Computed values

Crystal & System & Theory & Remark & Result \\
\hline
clean Si(001)-2×1 & band of the Si-H stretch of SiH bonded to two Cl and Ge (one mode per cell) at the reacting site after the step SiH2Cl2(g) → SiHCl2* + H* (at neighbouring atoms of two dimers in one row (bare Ge and bare Ge)), 2.4 nm² cell & r2SCAN+rVV10 & the product may have lower forms & harmonic vibrational wavenumber ν̃ 2230 cm^-1; anharmonicity-corrected wavenumber (Morse model) 2150 cm^-1; ν̃_harm with H replaced by ²H 1605 cm^-1 \\
an isolated pair of neutral Br and In atoms & lowest electronic state found, relative to the separate atoms & scalar-relativistic Hartree-Fock & not checked against measurements & two-body interaction energy at 0.7 Å separation 855.8 eV; two-body interaction energy at 0.8 Å separation 525.7 eV; two-body interaction energy at 0.9 Å separation 321.7 eV; two-body interaction energy at 1 Å separation 200.2 eV; two-body interaction energy at 1.1 Å separation 128.0 eV; two-body interaction energy at 1.2 Å separation 83.82 eV \\
bare Ru(0001) & surface Ru atom (bonded to 9 Ru, and to O and C of the adsorbate; level with the adsorbate-free surface's top heavy atom) beside reacted W(CO)6 (split into C5O5W (on Ru) and CO (on Ru)), coverage 0.99 per nm² & r2SCAN+rVV10 & other products may be lower & smallest bond length d(Ru–Ru) 2.57 Å; largest bonded Ru–Ru distance 2.77 Å; ruthenium–oxygen bond distance to the adsorbate 2.16 Å; ruthenium–carbon bond distance to the adsorbate 2.29 Å \\
5-coordinate surface site on α-AlF$_{3}$(01$\bar{1}$2) & ligand transfer F* + Al(CH3)3 → CH3* + AlF(CH3)2, which hands CH3 to a top Al atom (originally bonded to 5 F), cell area 1.92 nm² & r2SCAN+rVV10 & - & length of the C–Al bond formed in the reaction, in the product geometry 1.96 Å \\